With LDA, we obtain for ZrTiPTe2 (#160) a density of states within about 0.2 eV of the Fermi level of 0.434 states/eV per atom, a shear modulus (Hill average) of 33.84 GPa, a Young's modulus (Hill average) of 83.87 GPa, an elastic constant C11 of 147.6 GPa, an elastic constant C12 of 39.00 GPa and an elastic constant C13 of 25.77 GPa. Calculations on a (111) film of HfIr3 (about 9 Å thick, with Ta for the outermost Hf) with r2SCAN yield a density of states within about 0.2 eV of the Fermi level of 0.964 states/eV per atom. Calculations on a (110)-oriented slab of AgSe (thickness ≈ 10 Å, Br substituted for the outermost Se) with PBEsol yield a density of states within about 0.2 eV of the Fermi level of 0.759 states/eV per atom. Calculations on the (100) MoTi surface (#65) (6.3 Å thin film) with PBEsol yield a density of states within about 0.2 eV of the Fermi level of 1.491 states/eV per atom. With PBE, we obtain for a (001) film of Ag (about 10 Å thick) a density of states within about 0.2 eV of the Fermi level of 0.261 states/eV per atom. With PBE, we obtain for the (0001) surface of hcp Pb (P63/mmc) (8.8 Å film) a density of states within about 0.2 eV of the Fermi level of 0.937 states/eV per atom. Calculations on a (001)-oriented slab of Fe2MgO3 (thickness ≈ 13 Å, Co substituted for the outermost Fe) with PBEsol yield a density of states within about 0.2 eV of the Fermi level of 0.733 states/eV per atom, a spin polarisation near the Fermi level of -84.70 % and a largest spin moment on one atom of 3.599 μB. With PBE, we obtain for the (001) surface of CrB-type CaSi (Cmcm) (5.8 Å film) a density of states within about 0.2 eV of the Fermi level of 1.089 states/eV per atom. Calculations on a (10-11) film of Ni3S2 (about 8 Å thick) with r2SCAN yield a density of states within about 0.2 eV of the Fermi level of 0.580 states/eV per atom. Calculations on the (100) ZrCo2Si2 surface (#139) (3.7 Å thin film) with PBEsol yield a density of states within about 0.2 eV of the Fermi level of 0.931 states/eV per atom. Calculations on a (010)-oriented slab of Ta2O5 (thickness ≈ 13 Å, S substituted for the outermost O) with PBE yield a density of states within about 0.2 eV of the Fermi level of 0.541 states/eV per atom. Calculations on the (10-10) LiC6 surface (#191) (11.2 Å thin film) with r2SCAN yield a density of states within about 0.2 eV of the Fermi level of 0.258 states/eV per atom. Calculations on the (11-20) AlNiMn surface (#194) (4.1 Å thin film) with LDA yield a density of states within about 0.2 eV of the Fermi level of 1.157 states/eV per atom, a spin polarisation near the Fermi level of -36.80 % and a largest spin moment on one atom of 3.297 μB. With PBEsol, we obtain for the (110) half-Heusler PtMnSb surface (10.9 Å thin film) a density of states within about 0.2 eV of the Fermi level of 0.371 states/eV per atom, a spin polarisation near the Fermi level of 53.71 % and a largest spin moment on one atom of 3.909 μB. Calculations on the (001) surface of WGe2 (I4/mmm) (4.1 Å film) with PW91 yield a density of states within about 0.2 eV of the Fermi level of 1.253 states/eV per atom. With PBE, we obtain for the (11-20) SnGe surface (#194) (6.2 Å thin film) a density of states within about 0.2 eV of the Fermi level of 0.643 states/eV per atom.